Computed values

At the r2SCAN level, the Σ5 (310)[001] symmetric tilt GB in CsCl-type NiAl with Mo on Al sites (1.29 solute atoms per nm²) (remark: not checked against measurements) shows a segregation energy relative to the equivalent site in bulk NiAl (negative if bound), most stable site of -0.45 eV.